Calculated properties

AlAs, beryllium–vacancy complex (Be_Al–v_As), ground-state configuration in each charge state; HSE06 (remark: not checked against measurements); ΔE_form at ε_vol = -1.5% (hydrostatic), q = -1, EF at VBM: -194 meV; ΔE_form at ε_vol = +1.5% (hydrostatic), q = -1, EF at VBM: 173 meV; E_f(ε) − E_f(0) for charge state q = -1 with EF at the VBM, biaxial strain ε = +2% in the (001) plane, most favorable orientation: 7 meV; strain-induced shift in formation energy for the lowest-energy defect orientation, uniaxial stress along [110], +1% strain, q = -1, EF = E_VBM: -17 meV
GaP, magnesium substitutional on gallium, ground-state configuration in each charge state; HSE06 (remark: not checked against measurements); ΔE_form at ε_vol = -1.5% (hydrostatic), q = -1, EF at VBM: 57 meV; ΔE_form at ε_vol = +1.5% (hydrostatic), q = -1, EF at VBM: -57 meV; change in defect formation energy at -2% biaxial strain in the (001) plane for charge state -1, with the Fermi level at the VBM: -5 meV; change in defect formation energy at +2% biaxial strain in the (001) plane for charge state -1, with the Fermi level at the VBM: -233 meV; ΔE^f (q = -1, EF = Ev, σ ∥ [110], ε = -1%): -40 meV; ΔE^f (q = -1, EF = Ev, σ ∥ [110], ε = +1%): -56 meV
alpha-quartz SiO2 (P3221), Ga on Si's site next to S on O's site, in its lowest form at each charge; HSE06 (remark: depends on the cell's size; not checked against measurements); ΔE_form at ε_vol = -1.5% (hydrostatic), q = +1, EF at VBM: -45 meV; ΔE_form at ε_vol = +1.5% (hydrostatic), q = +1, EF at VBM: 68 meV; change in defect formation energy at -2% biaxial strain in the (001) plane for charge state +1, with the Fermi level at the VBM: 14 meV; change in defect formation energy at +2% biaxial strain in the (001) plane for charge state +1, with the Fermi level at the VBM: 124 meV; strain-induced shift in formation energy for the lowest-energy defect orientation, uniaxial stress along [100], -1% strain, q = +1, EF = E_VBM: -40 meV; strain-induced shift in formation energy for the lowest-energy defect orientation, uniaxial stress along [100], +1% strain, q = +1, EF = E_VBM: -34 meV
rutile SnO2 (P42/mnm), Os on Sn's site, in its lowest form at each charge; HSE06 (remark: the supercell may bias an open shell's anisotropy; not checked against measurements); ΔE_form at ε_vol = -1.5% (hydrostatic), q = +1, EF at VBM: -88 meV; ΔE_form at ε_vol = +1.5% (hydrostatic), q = +1, EF at VBM: 84 meV; change in defect formation energy at -2% biaxial strain in the (001) plane for charge state +1, with the Fermi level at the VBM: -160 meV; change in defect formation energy at +2% biaxial strain in the (001) plane for charge state +1, with the Fermi level at the VBM: 128 meV; ΔE^f (q = +1, EF = Ev, σ ∥ [100], ε = -1%): -18 meV; ΔE^f (q = +1, EF = Ev, σ ∥ [100], ε = +1%): 13 meV
HfSiO4 (I41/amd), Al on Si's site next to P on Si's site, in its lowest form at each charge; HSE06 (remark: the supercell may bias an open shell's anisotropy; not checked against measurements); ΔE_form at ε_vol = -1.5% (hydrostatic), q = +1, EF at VBM: 77 meV; ΔE_form at ε_vol = +1.5% (hydrostatic), q = +1, EF at VBM: -76 meV; change in defect formation energy at -2% biaxial strain in the (001) plane for charge state +1, with the Fermi level at the VBM: 99 meV; change in defect formation energy at +2% biaxial strain in the (001) plane for charge state +1, with the Fermi level at the VBM: -94 meV; strain-induced shift in formation energy for the lowest-energy defect orientation, uniaxial stress along [100], -1% strain, q = +1, EF = E_VBM: -10 meV; strain-induced shift in formation energy for the lowest-energy defect orientation, uniaxial stress along [100], +1% strain, q = +1, EF = E_VBM: -58 meV
θ-Al₂O₃ (#12), magnesium–nitrogen complex (Mg_Al–N_O), ground-state configuration in each charge state; HSE06 (remark: the pair may not be bound; the supercell may bias an open shell's anisotropy; not checked against measurements); ΔE_form at ε_vol = -1.5% (hydrostatic), q = -1, EF at VBM: 150 meV; ΔE_form at ε_vol = +1.5% (hydrostatic), q = -1, EF at VBM: -149 meV; change in defect formation energy at -2% biaxial strain in the (001) plane for charge state -1, with the Fermi level at the VBM: 368 meV; change in defect formation energy at +2% biaxial strain in the (001) plane for charge state -1, with the Fermi level at the VBM: -411 meV; ΔE^f (q = -1, EF = Ev, σ ∥ [100], ε = -1%): 43 meV; ΔE^f (q = -1, EF = Ev, σ ∥ [100], ε = +1%): -45 meV
Si, zinc–zinc complex (Zn_Si–Zn_Si), ground-state configuration in each charge state; HSE06; ΔE_form at ε_vol = -1.5% (hydrostatic), q = -2, EF at VBM: 65 meV; ΔE_form at ε_vol = +1.5% (hydrostatic), q = -2, EF at VBM: -72 meV; E_f(ε) − E_f(0) for charge state q = -2 with EF at the VBM, biaxial strain ε = -2% in the (001) plane, most favorable orientation: -138 meV; E_f(ε) − E_f(0) for charge state q = -2 with EF at the VBM, biaxial strain ε = +2% in the (001) plane, most favorable orientation: -497 meV; strain-induced shift in formation energy for the lowest-energy defect orientation, uniaxial stress along [110], -1% strain, q = -2, EF = E_VBM: -180 meV; strain-induced shift in formation energy for the lowest-energy defect orientation, uniaxial stress along [110], +1% strain, q = -2, EF = E_VBM: -154 meV
face-centered cubic Co, substitutional rhenium dopant; RPBE (remark: this method missed its lab check); ΔEf at a hydrostatic volume change ΔV/V0 = -1.5%: 75 meV; ΔEf at a hydrostatic volume change ΔV/V0 = +1.5%: -67 meV; strain-induced change in formation energy, (111) biaxial strain of -2%: 165 meV; strain-induced change in formation energy, (111) biaxial strain of +2%: -107 meV; change in defect formation energy at -1% strain under uniaxial stress along [100]: 14 meV; change in defect formation energy at +1% strain under uniaxial stress along [100]: -12 meV
GaN, arsenic–beryllium complex (As_N–Be_Ga), ground-state configuration in each charge state; HSE06 (remark: not checked against measurements); change in defect formation energy at -1.5% volumetric strain under hydrostatic deformation, charge state 0: 160 meV; change in defect formation energy at +1.5% volumetric strain under hydrostatic deformation, charge state 0: -159 meV; ΔE_form (-2% biaxial strain, (001) plane, q = 0): 258 meV; ΔE_form (+2% biaxial strain, (001) plane, q = 0): -301 meV; formation energy at -1% strain under [100] uniaxial stress relative to the unstrained crystal, charge state 0, energetically most favourable orientation: 35 meV; formation energy at +1% strain under [100] uniaxial stress relative to the unstrained crystal, charge state 0, energetically most favourable orientation: -58 meV
4H-SiC, carbon–carbon complex (C_Si–Cᵢ), ground-state configuration in each charge state; HSE06 (remark: not checked against measurements); ΔE_form at ε_vol = -1.5% (hydrostatic), q = +2, EF at VBM: 6 meV; ΔE_form at ε_vol = +1.5% (hydrostatic), q = +2, EF at VBM: -6 meV; change in defect formation energy at -2% biaxial strain in the (001) plane for charge state +2, with the Fermi level at the VBM: 147 meV; change in defect formation energy at +2% biaxial strain in the (001) plane for charge state +2, with the Fermi level at the VBM: 135 meV; strain-induced shift in formation energy for the lowest-energy defect orientation, uniaxial stress along [100], -1% strain, q = +2, EF = E_VBM: -15 meV; strain-induced shift in formation energy for the lowest-energy defect orientation, uniaxial stress along [100], +1% strain, q = +2, EF = E_VBM: -12 meV
AlN, sulfur–titanium complex (S_N–Ti_Al), ground-state configuration in each charge state; HSE06 (remark: the pair may not be bound; not checked against measurements); ΔE_form at ε_vol = -1.5% (hydrostatic), q = +2, EF at VBM: 291 meV; ΔE_form at ε_vol = +1.5% (hydrostatic), q = +2, EF at VBM: -281 meV; change in defect formation energy at -2% biaxial strain in the (001) plane for charge state +2, with the Fermi level at the VBM: 422 meV; change in defect formation energy at +2% biaxial strain in the (001) plane for charge state +2, with the Fermi level at the VBM: -371 meV; strain-induced shift in formation energy for the lowest-energy defect orientation, uniaxial stress along [100], -1% strain, q = +2, EF = E_VBM: 61 meV; strain-induced shift in formation energy for the lowest-energy defect orientation, uniaxial stress along [100], +1% strain, q = +2, EF = E_VBM: -66 meV
c-BN, beryllium–carbon complex (Be_B–C_N), ground-state configuration in each charge state; HSE06 (remark: not checked against measurements); ΔE_form at ε_vol = -1.5% (hydrostatic), q = -1, EF at VBM: 181 meV; ΔE_form at ε_vol = +1.5% (hydrostatic), q = -1, EF at VBM: -181 meV; E_f(ε) − E_f(0) for charge state q = -1 with EF at the VBM, biaxial strain ε = -2% in the (001) plane, most favorable orientation: 243 meV; E_f(ε) − E_f(0) for charge state q = -1 with EF at the VBM, biaxial strain ε = +2% in the (001) plane, most favorable orientation: -581 meV; strain-induced shift in formation energy for the lowest-energy defect orientation, uniaxial stress along [110], -1% strain, q = -1, EF = E_VBM: 14 meV; strain-induced shift in formation energy for the lowest-energy defect orientation, uniaxial stress along [110], +1% strain, q = -1, EF = E_VBM: -164 meV
Si₂N₂O (#36), aluminum–fluorine complex (Al_Si–F_O), ground-state configuration in each charge state; HSE06 (remark: not checked against measurements); change in defect formation energy at -1.5% volumetric strain under hydrostatic deformation, charge state 0: 84 meV; change in defect formation energy at +1.5% volumetric strain under hydrostatic deformation, charge state 0: -95 meV; ΔE_form (-2% biaxial strain, (001) plane, q = 0): 107 meV; ΔE_form (+2% biaxial strain, (001) plane, q = 0): -206 meV; change in defect formation energy at -1% strain under uniaxial stress along [100], charge state 0: -2 meV; change in defect formation energy at +1% strain under uniaxial stress along [100], charge state 0: -6 meV
ordered Hf₀.₅Zr₀.₅O₂ (#7), strontium–titanium complex (Sr_Hf–Ti_Hf), ordered alloy, lowest-energy configuration for each charge state; HSE06 (remark: the pair may not be bound; the supercell may bias an open shell's anisotropy; not checked against measurements); ΔE_form at ε_vol = -1.5% (hydrostatic), q = -4, EF at VBM: 411 meV; ΔE_form at ε_vol = +1.5% (hydrostatic), q = -4, EF at VBM: -393 meV; change in defect formation energy at -2% biaxial strain in the (001) plane for charge state -4, with the Fermi level at the VBM: 388 meV; ΔE^f (q = -4, EF = Ev, σ ∥ [100], ε = -1%): -8 meV; ΔE^f (q = -4, EF = Ev, σ ∥ [100], ε = +1%): -3 meV
alpha-Fe, substitutional rhenium dopant; RPBE (remark: this method missed its lab check); ΔEf at a hydrostatic volume change ΔV/V0 = -1.5%: 96 meV; ΔEf at a hydrostatic volume change ΔV/V0 = +1.5%: -89 meV; strain-induced change in formation energy, (110) biaxial strain of -2%: 177 meV; strain-induced change in formation energy, (110) biaxial strain of +2%: -96 meV; change in defect formation energy at -1% strain under uniaxial stress along [100]: 20 meV; change in defect formation energy at +1% strain under uniaxial stress along [100]: -17 meV
o-HfO₂ (#29), fluorine–lanthanum complex (F_O–La_Hf), ground-state configuration in each charge state; HSE06 (remark: not checked against measurements); change in defect formation energy at -1.5% volumetric strain under hydrostatic deformation, charge state 0: 288 meV; change in defect formation energy at +1.5% volumetric strain under hydrostatic deformation, charge state 0: -281 meV; ΔE_form (-2% biaxial strain, (001) plane, q = 0): 516 meV; ΔE_form (+2% biaxial strain, (001) plane, q = 0): -499 meV; change in defect formation energy at -1% strain under uniaxial stress along [100], charge state 0: 82 meV; change in defect formation energy at +1% strain under uniaxial stress along [100], charge state 0: -81 meV
hexagonal La₂O₃ (#164), hafnium–zirconium complex (Hf_La–Zr_La), ground-state configuration in each charge state; HSE06 (remark: not checked against measurements); ΔE_form at ε_vol = -1.5% (hydrostatic), q = +2, EF at VBM: -100 meV; ΔE_form at ε_vol = +1.5% (hydrostatic), q = +2, EF at VBM: 78 meV; change in defect formation energy at -2% biaxial strain in the (001) plane for charge state +2, with the Fermi level at the VBM: -500 meV; change in defect formation energy at +2% biaxial strain in the (001) plane for charge state +2, with the Fermi level at the VBM: 538 meV; strain-induced shift in formation energy for the lowest-energy defect orientation, uniaxial stress along [100], -1% strain, q = +2, EF = E_VBM: -18 meV; strain-induced shift in formation energy for the lowest-energy defect orientation, uniaxial stress along [100], +1% strain, q = +2, EF = E_VBM: -1 meV
CsCl-type RuAl, sulfur substitutional on ruthenium; PBEsol (remark: not checked against measurements); ΔEf at a hydrostatic volume change ΔV/V0 = -1.5%: 94 meV; ΔEf at a hydrostatic volume change ΔV/V0 = +1.5%: -99 meV; strain-induced change in formation energy, (001) biaxial strain of -2%: 96 meV; strain-induced change in formation energy, (001) biaxial strain of +2%: -175 meV; change in defect formation energy at -1% strain under uniaxial stress along [100]: 18 meV; change in defect formation energy at +1% strain under uniaxial stress along [100]: -27 meV
zinc-blende GaAs (F-43m), interstitial Ta, in its lowest form at each charge; HSE06; ΔE_form at ε_vol = -1.5% (hydrostatic), q = +1, EF at VBM: 95 meV; ΔE_form at ε_vol = +1.5% (hydrostatic), q = +1, EF at VBM: -90 meV; E_f(ε) − E_f(0) for charge state q = +1 with EF at the VBM, biaxial strain ε = -2% in the (001) plane, most favorable orientation: 188 meV; E_f(ε) − E_f(0) for charge state q = +1 with EF at the VBM, biaxial strain ε = +2% in the (001) plane, most favorable orientation: -27 meV; strain-induced shift in formation energy for the lowest-energy defect orientation, uniaxial stress along [110], -1% strain, q = +1, EF = E_VBM: 78 meV; strain-induced shift in formation energy for the lowest-energy defect orientation, uniaxial stress along [110], +1% strain, q = +1, EF = E_VBM: -14 meV
InP, phosphorus–phosphorus complex (P_In–P_In), ground-state configuration in each charge state; HSE06; change in defect formation energy at -1.5% volumetric strain under hydrostatic deformation, charge state 0: -173 meV; change in defect formation energy at +1.5% volumetric strain under hydrostatic deformation, charge state 0: 151 meV; formation energy relative to the unstrained crystal at -2% biaxial strain in the (001) plane, most stable orientation, defect charge 0: -382 meV; formation energy relative to the unstrained crystal at +2% biaxial strain in the (001) plane, most stable orientation, defect charge 0: 14 meV; formation energy at -1% strain under [110] uniaxial stress relative to the unstrained crystal, charge state 0, energetically most favourable orientation: -134 meV; formation energy at +1% strain under [110] uniaxial stress relative to the unstrained crystal, charge state 0, energetically most favourable orientation: -48 meV
monoclinic ZrO₂, germanium–nitrogen complex (Ge_Zr–N_O), ground-state configuration in each charge state; HSE06 (remark: not checked against measurements); ΔE_form at ε_vol = -1.5% (hydrostatic), q = -1, EF at VBM: 19 meV; ΔE_form at ε_vol = +1.5% (hydrostatic), q = -1, EF at VBM: -5 meV; change in defect formation energy at +2% biaxial strain in the (001) plane for charge state -1, with the Fermi level at the VBM: -13 meV; ΔE^f (q = -1, EF = Ev, σ ∥ [100], ε = -1%): 72 meV; ΔE^f (q = -1, EF = Ev, σ ∥ [100], ε = +1%): -74 meV
C-type Y₂O₃, calcium–germanium complex (Ca_Y–Ge_Y), ground-state configuration in each charge state; HSE06 (remark: not checked against measurements); change in defect formation energy at -1.5% volumetric strain under hydrostatic deformation, charge state 0: -108 meV; change in defect formation energy at +1.5% volumetric strain under hydrostatic deformation, charge state 0: 91 meV; formation energy relative to the unstrained crystal at -2% biaxial strain in the (001) plane, most stable orientation, defect charge 0: -239 meV; formation energy relative to the unstrained crystal at +2% biaxial strain in the (001) plane, most stable orientation, defect charge 0: 0 meV; formation energy at -1% strain under [110] uniaxial stress relative to the unstrained crystal, charge state 0, energetically most favourable orientation: -45 meV; formation energy at +1% strain under [110] uniaxial stress relative to the unstrained crystal, charge state 0, energetically most favourable orientation: -16 meV
rutile GeO₂ (#136), chromium substitutional on germanium, ground-state configuration in each charge state; HSE06 (remark: the supercell may bias an open shell's anisotropy; not checked against measurements); ΔE_form at ε_vol = -1.5% (hydrostatic), q = -1, EF at VBM: 76 meV; ΔE_form at ε_vol = +1.5% (hydrostatic), q = -1, EF at VBM: -72 meV; change in defect formation energy at -2% biaxial strain in the (001) plane for charge state -1, with the Fermi level at the VBM: 120 meV; change in defect formation energy at +2% biaxial strain in the (001) plane for charge state -1, with the Fermi level at the VBM: -63 meV; ΔE^f (q = -1, EF = Ev, σ ∥ [100], ε = -1%): 19 meV; ΔE^f (q = -1, EF = Ev, σ ∥ [100], ε = +1%): -7 meV
β-Si3N4 (P63/m), Ge on Si's site next to O on N's site, in its lowest form at each charge; HSE06 (remark: not checked against measurements); ΔE_form at ε_vol = -1.5% (hydrostatic), q = +1, EF at VBM: 70 meV; ΔE_form at ε_vol = +1.5% (hydrostatic), q = +1, EF at VBM: -70 meV; change in defect formation energy at -2% biaxial strain in the (001) plane for charge state +1, with the Fermi level at the VBM: 125 meV; change in defect formation energy at +2% biaxial strain in the (001) plane for charge state +1, with the Fermi level at the VBM: -146 meV; strain-induced shift in formation energy for the lowest-energy defect orientation, uniaxial stress along [100], -1% strain, q = +1, EF = E_VBM: 10 meV; strain-induced shift in formation energy for the lowest-energy defect orientation, uniaxial stress along [100], +1% strain, q = +1, EF = E_VBM: -27 meV